Simulation summary

At the r²SCAN+rVV10 level, the (10-12) surface plane of Sb2B9N9 (P321) shows a surface energy of 2.2 J/m².
According to r²SCAN+U, Li8Mn3Si4O15 (Cm) has a density of 2.99 g/cm³.
At the r2SCAN level, TbTiTaN4 (Pnma) shows a density of 9.18 g/cm³ and a decomposition energy (negative if stable) of 8 meV per atom.
According to r2SCAN, Cr5Ge (P-3m1) has a V/N of 14 Å³ per atom.
At the r2SCAN level, Y2ZnTi2S7 (C2/m) shows a theoretical lowest direct bandgap of 0.30 eV.
According to r2SCAN, the (111) surface plane of Zr3WN6 (Ia-3) has an E_vac − E_VBM of 5.3 eV.
At the r²SCAN+U level, NaLi2MnAl3O7 (R3m) shows a bulk modulus B_0 of 144 GPa.
According to HSE06, Cs2BiCu3F11 (Cm) has a highest magnetic moment on any atom of 0.83 Bohr magnetons, a volume magnetization μ_0M of 0.00 T and an energy gain of the FM state over the most stable alternative spin configuration of -22 meV per magnetic atom.
According to r²SCAN+rVV10, CuWNO6 (P1) has a highest magnetic moment on any atom of 0.69 Bohr magnetons, a volume magnetization μ_0M of 0.00 T and an energy gain of the FM state over the most stable alternative spin configuration of -5 meV per magnetic atom.
At the r²SCAN+U level, Co2IrO4 (C222_1) shows a highest magnetic moment on any atom of 2.60 Bohr magnetons, a volume magnetization μ_0M of 0.15 T, a Fermi-level spin polarization magnitude of 100 % and an energy gain of the FM state over the most stable alternative spin configuration of -17 meV per magnetic atom.
At the r2SCAN level, Ti3Mo13 (Amm2) shows a bulk modulus B_0 of 239 GPa.
At the r2SCAN level, the (102) surface plane of RuWO4 (P-42_1m) shows a surface energy of 1.6 J/m².
At the r2SCAN level, ZnBe3Mo4N8 (R3m) shows a net magnetization of 0.0 μB per atom.
According to r2SCAN, Fe3Rh4In (P4/mmm) has a shear modulus G of 70 GPa and a Young's modulus of elasticity of 188 GPa.
According to r²SCAN+rVV10, NiScSe (P4/nmm) has a net magnetization of 0.0 μB per atom.
According to r²SCAN+rVV10, V2OS3 (P21/m) (remark: the magnetic order is undecided) has a net magnetization of 0.3 μB per atom.